crystal & space group & case & theory & remark & result & lab value \\
\hline
CO$_2$Sc$_3$ & Immm, #71 & - & r²SCAN & - & smallest principal value of ħω_p 4.65 eV; intermediate-to-maximum principal plasma frequency ratio 0.90; solar absorptance of a flat surface 48 %; visible light transmittance of a film 200 nm thick 8 %; plasmonic quality factor −ε$_1$/ε$_2$ at 555 nm 0.00; R(555 nm) 16 % & - \\
Mg4B6O12S & I-43m & - & r²SCAN & - & enthalpy of formation -2.7 eV/atom & - \\
KAg3Au2 & Cmmm & - & r²SCAN & - & density 9.73 g/cm^3; cohesion energy 2.85 eV/atom; density of states at the Fermi level 0.248 per eV per atom & - \\
Al$_7$BN$_8$ & P3m1, #156 & - & r²SCAN & - & density 3.30 g/cm^3; energy relative to the most stable decomposition products 124 meV/atom; cohesion energy 5.83 eV/atom & - \\
Ac$_2$O$_3$ & Cmcm, #63 & - & r²SCAN & - & density 9.06 g/cm^3; energy relative to the most stable decomposition products 9 meV/atom; cohesion energy 6.70 eV/atom & Ac2O3 (hexagonal, P-3m1): density 9.19 g/cm³ (293 K) \\
C$_3$Cr$_4$N (113) & Fmm2, #42 & no spin & r²SCAN & - & surface energy 3.9 J m-2 & - \\
D03 Cu$_3$Sn & - & - & G0W0@r2SCAN & - & hot-electron lifetime at 2 eV (G0W0) 23.5 fs; mean free path for inelastic scattering of 2 eV electrons at the G0W0 level 26.2 nm; mean free path for inelastic scattering of 5 eV electrons at the G0W0 level 5.3 nm; G0W0 quasiparticle lifetime of holes 2 eV below the Fermi level 21.5 fs; hole λ$_{inel}$ (2 eV, G₀W₀) 12.2 nm & - \\
MgZr4N6 & C2/m & - & r²SCAN & - & net magnetic moment μ 0.0 μ_B/atom & - \\
AsSScSe$_2$ & P2$_1$/m, #11 & - & evGW0 & - & theoretical energy band gap 2.0 eV & - \\
MoO$_3$ & P$\bar{1}$, #2 & - & rev-vdW-DF2 & - & density 4.31 g/cm^3; energy relative to the most stable decomposition products 20 meV/atom & MoO3 (rhombic, Pnma): density 4.7 g/cm³ \\
Al$_4$Be$_2$Cu & Cmcm, #63 & - & r²SCAN & - & theoretical energy band gap 0.0 eV & - \\
Ge$_5$Li$_4$Ni$_5$Ti$_4$ & I$\bar{4}$, #82 & temperature: 600, bands: hse06, doping: 21 & Boltzmann transport at a constant relaxation time (r2SCAN's bands fitted to HSE06's, with spin-orbit coupling) & - & thermoelectric power for 10²¹ electrons/cm³ at 600 K assuming a constant relaxation time -136 μV K⁻¹; electron transport effective mass at 600 K and a carrier density of 10²¹ cm⁻³ 1.64 m_0; Fermi surface complexity factor at an electron concentration of 10²¹ cm⁻³ and 600 K 2.1; n-type PF_max (600 K, τ = 10 fs) 32.4 μW/(cm K²); n-type PF_max (best axis, 600 K, τ = 10 fs) 56.6 μW/(cm K²); n-type power factor anisotropy at 600 K (best-axis peak over worst-axis value at the same doping) 2.8 & - \\
AlGaN$_2$ & Pmc2$_1$, #26 & temperature: 300, bands: hse06, carriers: holes, doping: 19 & phonons at Γ and the response to a field (r2SCAN) & - & static dielectric constant ε$_s$ (AMSET input) 9.0; effective polar phonon energy 97 meV & - \\
CdO$_3$Pt & Cmcm, #63 & - & HSE06 & - & theoretical minimum direct band gap 2.94 eV; density 10.46 g/cm^3; energy relative to the most stable decomposition products 78 meV/atom & - \\
SiS & Cmc21 & - & HSE06 & - & theoretical minimum direct band gap 0.97 eV & - \\
As2Se3 & Cmcm & - & r²SCAN & - & net magnetic moment μ 0.0 μ_B/atom & - \\
FeNi$_2$Pt & P4$_2$/mmc, #131 & - & r²SCAN & - & atomic volume 12 Å³/atom & - \\
S$_3$Sc$_3$Se & Cc, #9 & - & r²SCAN & - & √⟨v_F²⟩ 4.46 10⁵ m/s; ω$_p$,a 3.26 eV; plasma frequency for light polarized along b 2.66 eV; unscreened plasma frequency along c 3.05 eV & - \\
AsBa$_5$K$_2$Sb$_3$ & Cmcm, #63 & - & r²SCAN & - & atomic volume 43 Å³/atom & - \\
half-Heusler MgAuSn & F-43m & - & r2SCAN, from the optical spectrum & - & intraband plasma frequency 6.85 eV & - \\
CuGa2O4 & I41/amd & - & r2SCAN+U & - & enthalpy of formation -1.7 eV/atom & CuGa2O4 (Fd-3m): formation enthalpy -1228 kJ/mol (298 K) \\
Lu$_2$O$_6$W (102) & P2/c, #13 & - & r²SCAN & - & surface energy 1.2 J m-2 & - \\
MgPo2 & Pnnm & - & r²SCAN & - & theoretical energy band gap 0.3 eV & - \\
Hf2Ta2C2AsP & Pm & - & HSE06, intrinsic part, bands filled at 300 K & two meshes differ by 77 & SHC for spin along the spin-current direction (HSE06) 112 ħ/e S/cm & - \\